Calculated properties

Ca₄Pd₅Au₃ (space group P2/m, No. 10) by r²SCAN -> formation energy -0.75 eV/atom
K2CoI3Br (space group P21) by r2SCAN+U (remark: the magnetic order is undecided) -> net magnetic moment 0.43 μB/atom